MoAg8 (space group I4/mmm)
functional: PBEsol+SOC
near-Fermi-level density of states (DOS, window half-width ≈ 0.2 eV): 0.513 states/eV per atom
largest local magnetic moment (spin contribution): 2.543 μB
maximum magnitude of the site-projected orbital moment: 0.044 μB

Ta3NbN4 (space group Pmm2)
functional: AM05
near-Fermi-level density of states (DOS, window half-width ≈ 0.2 eV): 0.050 states/eV per atom

orthorhombic V2CuS4 (space group Imm2)
functional: HSEsol
near-Fermi-level density of states (DOS, window half-width ≈ 0.2 eV): 0.453 states/eV per atom

tetragonal AgCu8 (space group I4/mmm), under biaxial strain of +1.6% in the (001) plane
functional: HSEsol
remark: doubtful: the k-mesh, or the interpolation on it, may be too coarse
near-Fermi-level density of states (DOS, window half-width ≈ 0.2 eV): 0.230 states/eV per atom

rhombohedral In4AsSb3 (space group R3m), in the In4PSb3 lattice
functional: r2SCAN+SOC
near-Fermi-level density of states (DOS, window half-width ≈ 0.2 eV): 0.022 states/eV per atom

AuSnBi (space group P3m1)
functional: hybrid DFT (HSE06)
near-Fermi-level density of states (DOS, window half-width ≈ 0.2 eV): 0.409 states/eV per atom
Fermi velocity averaged over the Fermi surface: 11.35 10⁵ m/s

Cd3HgSeTe3 (space group Amm2)
functional: DFT-PBEsol
near-Fermi-level density of states (DOS, window half-width ≈ 0.2 eV): 0.298 states/eV per atom
Hill-averaged shear modulus GH: 16.51 GPa
Young's modulus (Voigt–Reuss–Hill average): 44.56 GPa
VRH Poisson's ratio: 0.350
isotropic aggregate VP: 3.014 km s⁻¹
shear sound speed (polycrystalline): 1.449 km s⁻¹

1T-titanium(IV) selenide, +2.4% axial strain along [1-100] at fixed cross-section
functional: r2SCAN+D3(BJ)
near-Fermi-level density of states (DOS, window half-width ≈ 0.2 eV): 0.215 states/eV per atom
Fermi velocity averaged over the Fermi surface: 2.887 10⁵ m/s
strain-induced change in total energy: 4.688 meV/atom
stress along the uniaxial loading direction (positive for tension): 2.755 GPa

rhombohedral Zr2InC (space group R3m), in the Nb2InC lattice
functional: optB88-vdW
near-Fermi-level density of states (DOS, window half-width ≈ 0.2 eV): 0.380 states/eV per atom
Fermi velocity averaged over the Fermi surface: 4.232 10⁵ m/s

HfV2S3Se3 (space group P3m1), on the lattice of HfSn2S3Se3
functional: HSE06+D3(BJ)
near-Fermi-level density of states (DOS, window half-width ≈ 0.2 eV): 0.364 states/eV per atom
near-EF spin polarization: 74.91 %
largest local magnetic moment (spin contribution): 1.736 μB

tetragonal ScPd5Sb (space group P4/mmm), in the ScPd5As lattice
functional: r2SCAN+D3(BJ)
near-Fermi-level density of states (DOS, window half-width ≈ 0.2 eV): 0.163 states/eV per atom

cubic PtAlSi (space group F-43m)
functional: TPSS
near-Fermi-level density of states (DOS, window half-width ≈ 0.2 eV): 0.329 states/eV per atom
Fermi velocity averaged over the Fermi surface: 9.317 10⁵ m/s

tetragonal NbVAl2 (space group I4/mmm)
functional: MS2
near-Fermi-level density of states (DOS, window half-width ≈ 0.2 eV): 0.587 states/eV per atom
Fermi velocity averaged over the Fermi surface: 4.657 10⁵ m/s

orthorhombic AlTi (space group Cmme)
functional: mBEEF
near-Fermi-level density of states (DOS, window half-width ≈ 0.2 eV): 0.936 states/eV per atom
Fermi velocity averaged over the Fermi surface: 2.510 10⁵ m/s

tetragonal BaAuAgGe2 (space group I-4m2)
functional: BLYP
near-Fermi-level density of states (DOS, window half-width ≈ 0.2 eV): 0.365 states/eV per atom

D022 VPt3, under biaxial strain of +1% in the (100) plane
functional: DFT (r2SCAN)
near-Fermi-level density of states (DOS, window half-width ≈ 0.2 eV): 0.757 states/eV per atom
Fermi velocity averaged over the Fermi surface: 4.033 10⁵ m/s
near-EF spin polarization: 42.24 %
largest local magnetic moment (spin contribution): 1.341 μB
strain-induced change in total energy: 3.087 meV/atom
average in-plane stress (tensile positive): 3.275 GPa
experiment: unstrained VPt3 (phase not stated): ordered moment = 1 μB (for V, 1.7 K, atomically ordered)

cubic TiIrCo4 (space group F-43m)
functional: DFT (LDA)
near-Fermi-level density of states (DOS, window half-width ≈ 0.2 eV): 1.462 states/eV per atom
near-EF spin polarization: -51.73 %
largest local magnetic moment (spin contribution): 1.356 μB

tetragonal Sc4AuAg3 (space group P4/mmm)
functional: DFT-PBEsol
near-Fermi-level density of states (DOS, window half-width ≈ 0.2 eV): 0.826 states/eV per atom
Hill-averaged shear modulus GH: 37.60 GPa
Young's modulus (Voigt–Reuss–Hill average): 100.0 GPa
second-order elastic constant C11: 130.6 GPa
second-order elastic constant C12: 82.65 GPa
second-order elastic constant C13: 81.40 GPa

cubic Cs2AuPbF6 (space group Fm-3m)
functional: TM
near-Fermi-level density of states (DOS, window half-width ≈ 0.2 eV): 0.175 states/eV per atom

orthorhombic WRuCoNi (space group Pmmm), under biaxial strain of +1% in the (001) plane
functional: DFT-PBEsol
near-Fermi-level density of states (DOS, window half-width ≈ 0.2 eV): 0.716 states/eV per atom
Fermi velocity averaged over the Fermi surface: 2.778 10⁵ m/s
near-EF spin polarization: -29.42 %
largest local magnetic moment (spin contribution): 0.555 μB
strain-induced change in total energy: 3.912 meV/atom
average in-plane stress (tensile positive): 4.816 GPa

orthorhombic HfTiN2 (space group Pmma)
functional: mBEEF
near-Fermi-level density of states (DOS, window half-width ≈ 0.2 eV): 0.329 states/eV per atom

hexagonal NbRuSi (space group P-6m2), under biaxial strain of +1% in the (10-10) plane
functional: LDA (VWN)
near-Fermi-level density of states (DOS, window half-width ≈ 0.2 eV): 0.540 states/eV per atom
Fermi velocity averaged over the Fermi surface: 5.209 10⁵ m/s

trigonal DyZr2N3 (space group P-3m1)
functional: optB86b-vdW+U
remark: doubtful: the cell isn't fully relaxed
near-Fermi-level density of states (DOS, window half-width ≈ 0.2 eV): 0.281 states/eV per atom
near-EF spin polarization: -1.43 %
largest local magnetic moment (spin contribution): 4.970 μB

NbCoNiAl (space group F-43m)
functional: optB88-vdW
near-Fermi-level density of states (DOS, window half-width ≈ 0.2 eV): 0.986 states/eV per atom
Fermi velocity averaged over the Fermi surface: 2.166 10⁵ m/s
near-EF spin polarization: -25.87 %
largest local magnetic moment (spin contribution): 0.557 μB

Ga3AlAsSb3 (space group P3m1), -1% uniaxial strain along [11-20]
functional: r2SCAN+SOC
near-Fermi-level density of states (DOS, window half-width ≈ 0.2 eV): 0.021 states/eV per atom
strain-induced change in total energy: 0.801 meV/atom
stress along the uniaxial loading direction (positive for tension): -0.942 GPa

hexagonal HfTiSi (space group P-62m)
functional: DFT (r2SCAN)
near-Fermi-level density of states (DOS, window half-width ≈ 0.2 eV): 0.470 states/eV per atom

tetragonal HfTiCN (space group I41md), in the HfZrCN lattice
functional: hybrid DFT (HSE06)
near-Fermi-level density of states (DOS, window half-width ≈ 0.2 eV): 0.253 states/eV per atom

orthorhombic Ta5Nb (space group Cmmm)
functional: hybrid DFT (HSE06)
near-Fermi-level density of states (DOS, window half-width ≈ 0.2 eV): 1.044 states/eV per atom
Hill-averaged shear modulus GH: 59.30 GPa
Young's modulus (Voigt–Reuss–Hill average): 161.9 GPa
VRH Poisson's ratio: 0.365
isotropic aggregate VP: 4.278 km s⁻¹
shear sound speed (polycrystalline): 1.970 km s⁻¹

orthorhombic Ti2TaW3 (space group Cmmm)
functional: TM
near-Fermi-level density of states (DOS, window half-width ≈ 0.2 eV): 1.305 states/eV per atom

cubic Ca3GaO (space group Pm-3m), under biaxial strain of +0.8% in the (001) plane
functional: r2SCAN+rVV10
near-Fermi-level density of states (DOS, window half-width ≈ 0.2 eV): 0.652 states/eV per atom

hexagonal NbRuAl (space group P-6m2)
functional: DFT (r2SCAN)
near-Fermi-level density of states (DOS, window half-width ≈ 0.2 eV): 0.822 states/eV per atom
Fermi velocity averaged over the Fermi surface: 4.129 10⁵ m/s

tetragonal NiAu3 (space group I4/mmm)
functional: DFT-PBEsol
near-Fermi-level density of states (DOS, window half-width ≈ 0.2 eV): 0.574 states/eV per atom
Fermi velocity averaged over the Fermi surface: 5.554 10⁵ m/s
direction-averaged Drude plasma frequency: 6.180 eV
basal-plane Drude plasma energy ħω_p: 6.182 eV
unscreened plasma frequency along c: 6.175 eV
direction-averaged ρλ: 9.043 10⁻¹⁶ Ω m²